Task: estimate the NEVPT2 result for AlWReO8 (Cm).
Answer: vertical excitation energy to the ⁴T2 state of Cr(III) 1.95 eV and position of the Cr³⁺ ⁴T_1(⁴F) absorption band 2.95 eV